Ni2Ge (dinickel germanide) (space group P63/mmc)
functional: PBE
lattice constant a: 4.028 Å
lattice constant c: 5.092 Å
experimental value: a = 3.96 Å (NiAs type)